Relaxed structures from a DFT study of Be on Ga's site at the Ga core of the 90° Shockley partial in GaSb (F-43m)

They can include metastable forms and reference structures, such as a clean host or a free molecule. Learned potentials proposed many of the starting structures, and made any amorphous part.

The defect in the dipole's cell (BeGa287Sb288, charge -1), relaxed in r2SCAN:
576
Lattice="21.2393 -21.3152 0.0118 23.7565 21.3152 -0.032 0 0 17.3492" pbc="T T T"
Sb 22.124 -18.208 0.013
Ga 24.602 -17.313 0.013
Sb 24.491 -14.655 0.008
Sb 16.975 -14.634 0.01
Ga 19.486 -13.747 0.013
Ga 26.959 -13.723 0.002
Sb 11.882 -11.087 0.023
Sb 19.444 -11.085 0.01
Sb 26.921 -11.08 -0.001
Ga 21.954 -10.205 0.006
Sb 29.427 -7.567 -0.005
Sb 21.983 -7.545 0.008
Ga 24.49 -6.657 0.003
Ga 31.917 -6.704 0.016
Ga 9.312 -6.611 0.026
Ga 16.978 -6.639 0.002
Sb 31.965 -4.052 0.015
Sb 17.084 -3.979 0.011
Sb 24.607 -3.995 0.003
Sb 9.226 -3.949 0.029
Ga 4.164 -3.105 0.025
Ga 19.636 -3.111 0.006
Ga 27.117 -3.098 -0.006
Sb 20.002 -0.463 0.005
Ga 1.235 0.447 0.035
Sb 22.848 3.101 -0.002
Sb 38.351 3.066 0.005
Sb 15.506 3.218 0.004
Ga 17.982 4.046 0.004
Ga 25.371 4.01 -0.003
Ga 40.849 4.022 -0.011
Sb 33.098 6.61 0.024
Sb 18.062 6.68 0.006
Sb 25.497 6.668 -0.001
Ga 35.629 7.533 -0.005
Ga 20.545 7.561 -0.002
Ga 28.019 7.551 0.003
Sb 13.124 10.176 -0.017
Sb 20.573 10.208 0.002
Sb 28.063 10.214 -0.001
Ga 15.607 11.041 0.025
Ga 23.059 11.108 -0.007
Ga 30.581 11.104 0.014
Sb 23.025 13.764 -0.01
Sb 30.561 13.772 -0.002
Ga 18.054 14.573 -0.015
Ga 25.518 14.658 -0.011
Sb 25.419 17.315 -0.017
Ga 20.405 18.183 -0.017
Sb 3.777 -0.449 0.1
Ga 8.611 0.412 0.083
Ga 33.072 3.916 0.07
Sb 15.583 13.679 0.067
Ga 34.465 -3.261 0.188
Ga 14.921 0.659 0.363
Sb 34.984 -0.682 0.694
Ga 12.647 0.608 1.418
Sb 37.623 -0.654 1.919
Sb 11.875 3.124 2.035
Sb 30.627 -11.105 2.144
Ga 13.171 -6.49 2.101
Sb 13.156 -3.806 2.145
Sb 31.101 -0.497 2.122
Ga 26.273 0.46 2.094
Ga 42.515 0.473 2.139
Ga 7.038 4.047 2.123
Ga 14.279 4.133 2.139
Ga 9.42 7.582 2.098
Sb 21.656 17.288 2.15
Ga 24.126 18.193 2.148
Sb 18.39 -18.19 2.178
Ga 20.882 -17.293 2.182
Sb 20.754 -14.64 2.177
Sb 28.192 -14.628 2.153
Ga 15.659 -13.787 2.179
Ga 23.249 -13.757 2.173
Sb 15.65 -11.099 2.172
Sb 23.202 -11.101 2.171
Ga 33.126 -10.291 2.159
Ga 18.175 -10.201 2.18
Ga 25.692 -10.205 2.171
Ga 10.624 -10.144 2.195
Sb 33.113 -7.664 2.165
Sb 25.715 -7.553 2.17
Sb 10.642 -7.451 2.19
Sb 18.207 -7.53 2.189
Ga 20.735 -6.657 2.178
Ga 28.208 -6.675 2.161
Sb 5.48 -3.963 2.2
Sb 20.858 -3.994 2.185
Sb 28.301 -4.018 2.163
Ga 38.005 -3.269 2.167
Ga 30.795 -3.155 2.187
Ga 15.795 -3.058 2.15
Ga 23.385 -3.095 2.168
Sb 23.723 -0.445 2.152
Ga 18.888 0.438 2.205
Sb 4.6 3.095 2.17
Sb 19.141 3.095 2.174
Sb 26.632 3.107 2.153
Ga 36.935 3.866 2.167
Ga 21.635 3.997 2.17
Ga 29.203 3.971 2.161
Sb 29.294 6.646 2.163
Sb 36.885 6.575 2.156
Sb 14.348 6.745 2.169
Sb 21.759 6.653 2.167
Ga 31.839 7.513 2.206
Ga 16.841 7.553 2.175
Ga 24.256 7.562 2.167
Sb 16.853 10.187 2.189
Sb 24.304 10.222 2.166
Sb 31.871 10.207 2.18
Ga 19.327 11.084 2.171
Ga 26.809 11.12 2.165
Sb 19.29 13.732 2.169
Sb 26.792 13.782 2.161
Ga 21.764 14.635 2.16
Ga 29.302 14.688 2.171
Sb 23.776 20.852 2.159
Ga 35.587 -6.817 2.276
Ga 8.005 -3.04 2.275
Sb 16.403 -0.445 2.253
Ga 5.096 0.45 2.251
Sb 34.287 3.013 2.292
Sb 35.561 -4.185 2.376
Sb 7.681 -0.37 2.42
Ga 33.548 0.447 2.61
Sb 12.67 -0.549 3.891
Be 12.105 -2.976 4.216
Sb 41.229 -0.463 4.245
Ga 29.869 0.45 4.243
Ga 38.655 0.454 4.202
Ga 10.679 4.097 4.224
Sb 22.132 -18.204 4.349
Sb 24.484 -14.658 4.343
Sb 16.971 -14.647 4.342
Ga 19.485 -13.758 4.343
Ga 26.963 -13.771 4.336
Sb 19.447 -11.098 4.342
Sb 26.908 -11.125 4.335
Ga 29.39 -10.257 4.319
Ga 21.956 -10.215 4.34
Ga 14.395 -10.142 4.329
Sb 21.987 -7.556 4.339
Sb 29.381 -7.624 4.329
Sb 14.401 -7.453 4.301
Ga 31.88 -6.851 4.333
Ga 24.489 -6.658 4.336
Sb 31.881 -4.234 4.33
Sb 24.605 -4.002 4.331
Ga 19.604 -3.089 4.348
Ga 27.109 -3.108 4.328
Sb 27.381 -0.453 4.304
Ga 1.255 0.457 4.327
Sb 15.425 3.076 4.276
Sb 22.863 3.103 4.334
Sb 38.32 3.099 4.32
Sb 8.211 3.222 4.326
Ga 17.907 3.97 4.335
Ga 25.389 4.008 4.324
Ga 40.845 4.009 4.307
Sb 18.03 6.627 4.341
Sb 10.657 6.728 4.253
Sb 25.514 6.673 4.328
Ga 20.517 7.526 4.334
Ga 35.629 7.519 4.335
Ga 13.127 7.594 4.335
Ga 28.038 7.569 4.326
Sb 13.118 10.218 4.34
Sb 20.558 10.18 4.333
Sb 28.093 10.242 4.327
Ga 23.043 11.092 4.334
Ga 30.617 11.162 4.337
Sb 23.012 13.748 4.33
Sb 30.639 13.85 4.328
Ga 18.054 14.596 4.347
Ga 25.503 14.642 4.326
Sb 25.393 17.298 4.318
Ga 20.412 18.2 4.314
Ga 24.61 -17.308 4.35
Sb 11.883 -11.098 4.354
Ga 16.946 -6.598 4.353
Ga 9.4 -6.438 4.356
Sb 39.219 -4.071 4.362
Sb 17.031 -3.927 4.361
Sb 9.554 -3.738 4.352
Ga 4.126 -3.122 4.351
Sb 3.761 -0.461 4.35
Sb 19.983 -0.442 4.424
Ga 15.102 0.4 4.386
Ga 22.53 0.451 4.361
Sb 30.432 3.066 4.357
Sb 33.092 6.599 4.406
Ga 15.618 11.029 4.366
Sb 15.603 13.656 4.407
Ga 34.29 -3.289 4.541
Ga 33.055 3.903 4.467
Ga 8.81 0.655 4.685
Sb 33.801 -0.694 5.065
Ga 11.109 0.61 5.661
Sb 13.15 -3.804 6.331
Sb 31.15 -0.669 6.262
Ga 7.972 -3.067 6.449
Sb 37.666 -0.502 6.434
Ga 42.496 0.457 6.42
Sb 11.824 3.113 6.364
Ga 9.43 7.568 6.441
Sb 18.363 -18.203 6.513
Ga 20.862 -17.308 6.516
Sb 20.742 -14.651 6.517
Sb 28.19 -14.617 6.521
Ga 23.239 -13.769 6.514
Ga 15.706 -13.735 6.51
Sb 15.674 -11.065 6.492
Sb 23.191 -11.113 6.512
Sb 30.631 -11.109 6.487
Ga 33.117 -10.256 6.521
Ga 18.196 -10.191 6.508
Ga 25.681 -10.222 6.502
Ga 10.626 -10.147 6.519
Sb 25.696 -7.572 6.506
Sb 33.109 -7.629 6.53
Sb 10.642 -7.455 6.511
Sb 18.226 -7.53 6.501
Ga 20.75 -6.657 6.506
Ga 28.19 -6.713 6.501
Ga 13.167 -6.486 6.479
Sb 28.252 -4.068 6.503
Sb 5.457 -3.996 6.502
Sb 20.872 -3.999 6.5
Ga 30.741 -3.271 6.479
Ga 37.963 -3.168 6.51
Ga 23.398 -3.102 6.502
Ga 15.747 -3.02 6.543
Sb 23.749 -0.453 6.516
Ga 26.255 0.478 6.494
Sb 4.6 3.109 6.509
Sb 19.118 3.084 6.506
Sb 26.614 3.122 6.504
Ga 14.3 3.995 6.458
Ga 21.627 3.984 6.498
Ga 29.164 4.009 6.496
Ga 37.041 3.995 6.527
Ga 7.046 4.062 6.519
Sb 14.329 6.646 6.482
Sb 21.753 6.646 6.501
Sb 29.28 6.673 6.505
Sb 36.952 6.662 6.501
Ga 16.813 7.519 6.509
Ga 24.256 7.547 6.497
Ga 31.817 7.554 6.54
Sb 16.842 10.162 6.532
Sb 24.301 10.207 6.498
Sb 31.863 10.234 6.514
Ga 19.324 11.056 6.502
Ga 26.806 11.1 6.496
Sb 19.299 13.703 6.5
Sb 26.781 13.762 6.491
Ga 21.763 14.643 6.496
Ga 29.287 14.661 6.485
Sb 21.66 17.302 6.488
Ga 24.133 18.206 6.486
Sb 23.804 20.869 6.463
Ga 35.595 -6.805 6.58
Sb 35.567 -4.173 6.648
Sb 7.349 -0.449 6.601
Ga 4.873 0.446 6.552
Ga 18.658 0.442 6.581
Sb 34.52 3.065 6.636
Sb 16.06 -0.359 6.729
Ga 35.238 0.492 6.944
Sb 11.073 -0.422 8.189
Ga 11.74 -3.021 8.488
Ga 30.133 0.452 8.544
Ga 10.692 4.068 8.549
Sb 14.436 -7.495 8.62
Sb 27.547 -0.456 8.596
Sb 41.387 -0.466 8.626
Ga 38.904 0.438 8.554
Sb 30.47 3.095 8.636
Sb 10.649 6.699 8.605
Ga 13.131 7.547 8.646
Sb 22.124 -18.208 8.687
Ga 24.601 -17.313 8.685
Sb 24.491 -14.656 8.682
Sb 16.975 -14.634 8.684
Ga 19.486 -13.747 8.688
Ga 26.958 -13.723 8.677
Sb 11.882 -11.086 8.691
Sb 19.444 -11.085 8.683
Sb 26.921 -11.08 8.675
Ga 14.404 -10.172 8.661
Ga 21.955 -10.205 8.681
Ga 29.413 -10.213 8.655
Sb 29.426 -7.567 8.67
Sb 21.983 -7.545 8.681
Ga 24.49 -6.657 8.677
Ga 31.917 -6.704 8.691
Ga 9.313 -6.61 8.681
Ga 16.977 -6.638 8.673
Sb 31.965 -4.053 8.69
Sb 39.209 -4.101 8.654
Sb 17.083 -3.979 8.652
Sb 24.607 -3.995 8.677
Sb 9.227 -3.948 8.675
Ga 4.166 -3.104 8.683
Ga 19.636 -3.11 8.67
Ga 27.117 -3.098 8.669
Sb 20.002 -0.463 8.674
Ga 1.238 0.448 8.708
Ga 8.606 0.417 8.744
Ga 22.514 0.454 8.658
Sb 8.27 3.097 8.656
Sb 22.848 3.102 8.671
Sb 38.352 3.066 8.68
Sb 15.512 3.226 8.672
Ga 33.072 3.916 8.744
Ga 17.989 4.049 8.675
Ga 25.372 4.011 8.671
Ga 40.849 4.022 8.665
Sb 33.098 6.61 8.697
Sb 18.064 6.683 8.679
Sb 25.497 6.668 8.672
Ga 35.629 7.534 8.667
Ga 20.546 7.563 8.672
Ga 28.019 7.552 8.676
Sb 13.124 10.176 8.657
Sb 20.574 10.21 8.676
Sb 28.064 10.215 8.672
Ga 15.607 11.042 8.699
Ga 23.06 11.109 8.667
Ga 30.582 11.105 8.685
Sb 15.583 13.679 8.741
Sb 23.026 13.765 8.664
Sb 30.562 13.773 8.666
Ga 18.054 14.573 8.66
Ga 25.519 14.659 8.661
Sb 25.421 17.316 8.653
Ga 20.405 18.183 8.658
Sb 3.781 -0.448 8.768
Ga 34.465 -3.262 8.863
Ga 14.947 0.663 9.006
Sb 34.984 -0.682 9.368
Ga 12.657 0.648 10.006
Sb 37.623 -0.654 10.594
Sb 13.223 -3.855 10.659
Sb 11.878 3.142 10.696
Sb 28.192 -14.629 10.827
Ga 23.249 -13.757 10.848
Sb 15.648 -11.096 10.841
Sb 23.202 -11.101 10.845
Sb 30.628 -11.107 10.818
Ga 33.126 -10.292 10.834
Ga 25.692 -10.205 10.847
Sb 33.113 -7.665 10.84
Sb 25.714 -7.553 10.845
Sb 10.638 -7.458 10.85
Ga 28.208 -6.675 10.837
Ga 13.179 -6.541 10.763
Sb 28.3 -4.018 10.838
Ga 38.005 -3.27 10.842
Ga 15.851 -3.053 10.812
Ga 23.383 -3.095 10.841
Sb 31.101 -0.497 10.797
Sb 23.722 -0.445 10.826
Ga 26.272 0.46 10.768
Ga 42.516 0.473 10.814
Sb 4.599 3.096 10.844
Sb 19.143 3.098 10.847
Sb 26.632 3.107 10.827
Ga 36.936 3.866 10.841
Ga 7.037 4.046 10.794
Ga 21.638 3.998 10.844
Ga 29.203 3.97 10.835
Ga 14.286 4.138 10.807
Sb 29.294 6.645 10.836
Sb 36.885 6.575 10.829
Sb 14.35 6.749 10.842
Sb 21.76 6.655 10.841
Ga 9.421 7.579 10.769
Ga 16.844 7.555 10.849
Ga 24.257 7.562 10.841
Sb 24.304 10.222 10.84
Ga 19.329 11.085 10.845
Ga 26.809 11.118 10.839
Sb 19.291 13.733 10.844
Sb 26.791 13.781 10.834
Ga 21.765 14.636 10.834
Ga 29.301 14.684 10.838
Sb 21.658 17.289 10.824
Ga 24.129 18.194 10.819
Sb 23.778 20.853 10.832
Sb 18.39 -18.19 10.853
Ga 20.883 -17.293 10.857
Sb 20.754 -14.641 10.852
Ga 15.658 -13.785 10.852
Ga 10.626 -10.153 10.866
Ga 18.175 -10.202 10.854
Sb 18.208 -7.53 10.858
Ga 20.736 -6.657 10.852
Sb 5.466 -3.967 10.867
Sb 20.855 -3.993 10.854
Ga 30.794 -3.156 10.862
Ga 7.98 -3.026 10.892
Sb 16.407 -0.436 10.918
Ga 18.897 0.441 10.876
Ga 5.093 0.451 10.923
Ga 31.84 7.511 10.879
Sb 16.853 10.189 10.863
Sb 31.87 10.206 10.852
Ga 35.587 -6.817 10.951
Sb 34.287 3.013 10.966
Sb 35.561 -4.186 11.05
Sb 7.683 -0.362 11.087
Ga 33.548 0.447 11.285
Sb 12.668 -0.384 12.545
Ga 12.09 -2.982 12.9
Sb 41.23 -0.463 12.919
Ga 29.869 0.449 12.917
Ga 38.656 0.454 12.876
Ga 10.677 4.095 12.896
Sb 10.656 6.726 12.925
Sb 22.132 -18.204 13.024
Ga 24.61 -17.308 13.026
Sb 24.484 -14.659 13.018
Sb 16.97 -14.645 13.016
Ga 19.484 -13.758 13.018
Ga 26.964 -13.772 13.011
Sb 11.883 -11.1 13.028
Sb 19.446 -11.098 13.016
Sb 26.908 -11.126 13.01
Ga 29.391 -10.259 12.994
Ga 21.956 -10.215 13.014
Ga 14.395 -10.15 13.003
Sb 21.987 -7.556 13.013
Sb 29.381 -7.625 13.004
Sb 14.409 -7.458 12.976
Ga 31.88 -6.852 13.008
Ga 24.489 -6.658 13.01
Ga 16.956 -6.605 13.028
Ga 9.395 -6.497 13.031
Sb 31.88 -4.234 13.005
Sb 39.22 -4.071 13.036
Sb 24.602 -4.001 13.006
Sb 17.041 -3.933 13.037
Sb 9.419 -3.788 13.031
Ga 4.125 -3.119 13.025
Ga 19.613 -3.087 13.023
Ga 27.107 -3.108 13.002
Sb 3.762 -0.46 13.025
Sb 27.38 -0.453 12.978
Ga 1.254 0.457 13.002
Ga 22.531 0.452 13.035
Sb 15.433 3.093 12.952
Sb 22.863 3.103 13.009
Sb 30.432 3.065 13.032
Sb 38.32 3.099 12.994
Sb 8.209 3.219 12.999
Ga 17.917 3.978 13.01
Ga 25.388 4.007 12.999
Ga 40.845 4.01 12.981
Sb 18.033 6.633 13.016
Sb 25.513 6.671 13.002
Ga 20.52 7.529 13.008
Ga 35.63 7.515 13.01
Ga 13.128 7.592 13.01
Ga 28.036 7.565 13.001
Sb 13.118 10.217 13.015
Sb 20.559 10.182 13.008
Sb 28.089 10.237 13.002
Ga 15.618 11.028 13.041
Ga 23.044 11.092 13.009
Ga 30.613 11.149 13.011
Sb 23.013 13.749 13.004
Sb 30.624 13.836 13.002
Ga 18.054 14.595 13.022
Ga 25.504 14.642 13
Sb 25.392 17.298 12.992
Ga 20.414 18.2 12.988
Sb 19.982 -0.44 13.1
Ga 15.152 0.419 13.069
Ga 33.055 3.902 13.141
Sb 33.091 6.598 13.081
Sb 15.603 13.656 13.081
Ga 34.29 -3.289 13.216
Ga 8.798 0.65 13.368
Sb 33.801 -0.694 13.74
Ga 11.079 0.634 14.384
Sb 31.15 -0.669 14.937
Sb 11.818 3.13 15.048
Sb 37.666 -0.502 15.108
Ga 42.496 0.457 15.094
Ga 14.303 3.994 15.14
Ga 9.432 7.563 15.118
Sb 23.804 20.868 15.138
Sb 18.363 -18.203 15.187
Ga 20.862 -17.308 15.191
Sb 20.742 -14.651 15.191
Sb 28.191 -14.62 15.196
Ga 23.239 -13.77 15.189
Ga 15.705 -13.734 15.186
Sb 15.672 -11.063 15.172
Sb 23.191 -11.112 15.186
Sb 30.632 -11.112 15.161
Ga 33.117 -10.257 15.196
Ga 10.626 -10.159 15.198
Ga 18.196 -10.192 15.183
Ga 25.681 -10.222 15.176
Sb 25.696 -7.572 15.18
Sb 33.109 -7.629 15.205
Sb 10.636 -7.465 15.201
Sb 18.227 -7.531 15.18
Ga 20.751 -6.656 15.181
Ga 28.189 -6.713 15.175
Ga 13.174 -6.545 15.171
Sb 28.251 -4.068 15.177
Sb 5.438 -4.003 15.185
Sb 20.869 -3.999 15.18
Sb 13.211 -3.856 15.173
Ga 30.74 -3.271 15.153
Ga 37.963 -3.168 15.184
Ga 7.938 -3.056 15.188
Ga 23.396 -3.101 15.179
Ga 15.805 -3.01 15.234
Sb 23.747 -0.453 15.192
Ga 4.863 0.446 15.232
Ga 26.254 0.478 15.169
Sb 4.6 3.109 15.185
Sb 19.117 3.086 15.184
Sb 26.613 3.122 15.179
Ga 21.627 3.984 15.174
Ga 29.164 4.008 15.171
Ga 37.041 3.995 15.201
Ga 7.049 4.059 15.198
Sb 14.328 6.645 15.159
Sb 21.753 6.646 15.177
Sb 29.279 6.672 15.18
Sb 36.951 6.663 15.177
Ga 16.813 7.519 15.186
Ga 24.255 7.546 15.172
Ga 31.817 7.551 15.216
Sb 16.841 10.162 15.207
Sb 24.3 10.206 15.173
Sb 31.861 10.231 15.19
Ga 19.324 11.056 15.178
Ga 26.805 11.098 15.172
Sb 19.299 13.702 15.175
Sb 26.778 13.759 15.167
Ga 21.763 14.642 15.171
Ga 29.285 14.654 15.168
Sb 21.661 17.301 15.163
Ga 24.135 18.206 15.163
Ga 35.595 -6.805 15.255
Sb 35.568 -4.173 15.323
Sb 7.341 -0.441 15.29
Ga 18.662 0.444 15.261
Sb 34.52 3.066 15.311
Sb 16.059 -0.349 15.423
Ga 35.238 0.493 15.619
Sb 11.086 -0.424 16.896
Ga 38.903 0.438 17.229
Ga 30.133 0.452 17.219
Ga 10.692 4.067 17.245
Ga 14.404 -10.175 17.346
Ga 29.413 -10.214 17.329
Sb 14.437 -7.497 17.327
Sb 39.209 -4.101 17.329
Ga 11.742 -3.017 17.287
Sb 27.547 -0.456 17.271
Sb 41.387 -0.466 17.3
Ga 22.514 0.454 17.334
Sb 8.271 3.094 17.336
Sb 30.47 3.095 17.311
Sb 10.649 6.698 17.285
Ga 13.13 7.547 17.324
